Task: estimate the r2SCAN result for Y5Ag4Al (space group P4/mmm).
Answer: elastic constant C11 103 GPa, elastic constant C12 53.8 GPa, elastic constant C13 55.7 GPa, elastic constant C33 104 GPa, elastic constant C44 38.1 GPa and elastic constant C66 40.9 GPa

Task: estimate the r2SCAN result for the 197Au Mössbauer resonance in intermetallic HfPdAuZn (space group F-43m).
Answer: quadrupole splitting (QS) at the Au site 0.00 mm/s

Task: estimate the r2SCAN result for Mg2ZrNb3N6 (space group C2/m).
Answer: abs. cross section per particle volume (small sphere in water, 400–700 nm) 21 μm²/μm³ and abs. cross section per particle volume (small sphere in water, 700–1350 nm) 5.4 μm²/μm³

Task: estimate the r2SCAN result for Ni5CuSi3 (nickel copper silicide) (space group P63/mcm).
Answer: ⟨q_Bader⟩(Ni) -0.33 e, ⟨q_Bader⟩(Cu) 0.11 e and ⟨q_Bader⟩(Si) 0.51 e

Task: estimate the r2SCAN result for intermetallic TiNbVZn (space group P4mm).
Answer: titanium electric field gradient (Vzz) 0.82 ×10²¹ V/m², asymmetry parameter of the electric field gradient at Ti 0.00, magnitude of the Ti quadrupole coupling constant 4.92 MHz, maximum titanium nuclear quadrupole resonance (NQR) frequency 1.05 MHz, niobium electric field gradient (Vzz) 6.37 ×10²¹ V/m² and asymmetry parameter of the electric field gradient at Nb 0.00

Q: What does r2SCAN give for Mg3Pt2AuGa3 (space group P-62m)?
A: The unscreened plasma energy of the conduction electrons is 5.40 eV, the smallest eigenvalue of the unscreened plasma frequency tensor is 5.06 eV, the lowest plasmon frequency is 14.53 eV, the localised surface plasmon Q factor (−ε1/ε2) for 633 nm light is 0.85, the solar-weighted absorptance of an optically thick sample is 27 % and the luminous transmittance of a 10 nm thick film is 23 %.

Task: estimate the r2SCAN result for YAlO3 (yttrium aluminum oxide) (space group Imma).
Answer: Y 4d orbital occupancy per atom 1.2, occupied Y 4d band centre relative to the VBM -2.62 eV, Al 3p orbital occupancy per atom 0.7, occupied Al 3p band centre relative to the VBM -3.86 eV, O 2p orbital occupancy per atom 5.1 and occupied O 2p band centre relative to the VBM -2.19 eV

Task: estimate the r2SCAN+rVV10 result for Eu(SH)Br (space group P63mc).
Answer: bromine electric field gradient (Vzz) -3.62 ×10²¹ V/m², asymmetry parameter of the electric field gradient at Br 0.00, magnitude of the Br quadrupole coupling constant 27.0 MHz and maximum bromine nuclear quadrupole resonance (NQR) frequency 13.5 MHz

Task: estimate the r2SCAN+U+rVV10 result for C2H10MoN2O10S2 (space group C2/c).
Answer: effective mass of holes at 12° to the a-axis 4.6 mₑ, hole effective mass at 12 degrees from the direction perpendicular to the ab plane 15 mₑ and b-axis hole mass mh,b 18 mₑ

Task: estimate the r2SCAN result for Ca2LaRuO6 (calcium lanthanum ruthenium oxide) (space group P-1).
Answer: elastic constant C24 -12.1 GPa, elastic constant C25 13.3 GPa, elastic constant C26 -5.7 GPa, elastic constant C34 -9.2 GPa, elastic constant C35 -12.8 GPa and elastic constant C36 0.6 GPa

Task: estimate the r2SCAN+rVV10 result for Na3La3UTe8 (sodium lanthanum uranium telluride) (space group R-3m).
Answer: heat of formation -1.49 eV atom⁻¹

Q: What does r2SCAN give for Mn4SnS8 (manganese tin sulfide) (space group R-3m)?
A: The elastic constant C11 is 105 GPa, the elastic constant C12 is 28.5 GPa, the elastic constant C13 is 20.9 GPa, the elastic constant C33 is 49.9 GPa, the elastic constant C44 is 24.8 GPa and the elastic constant C14 is -2.7 GPa.

Q: What does r2SCAN give for the 119Sn Mössbauer spectrum of Ca2In9Sn (space group P4/mmm)?
A: The Sn Mössbauer shift δ (w.r.t. CaSnO3 or SnO2) is 2.94 mm/s, the quadrupole splitting (QS) at the Sn site is -0.41 mm/s, the tin electric field gradient (Vzz) is 4.94 ×10²¹ V/m² and the asymmetry parameter of the electric field gradient at Sn is 0.00.

Q: What does r2SCAN+rVV10 give for C3H2N2O3 (space group P21/c)?
A: The hole effective mass at 5 degrees from the direction perpendicular to the ab plane is 1.1 mₑ, the effective mass of holes at 5° to the a-axis is 4.2 mₑ and the b-axis hole mass mh,b is 37 mₑ.

Task: estimate the HSE06 result for PaFeNiH6 (protactinium iron nickel hydride) (space group P-6m2).
Answer: theoretical energy gap 0.00 eV

Q: What does r2SCAN give for Ca2Au4Al3Ge (calcium gold aluminum germanide) (space group P-4m2)?
A: The theoretical energy gap is 0.00 eV.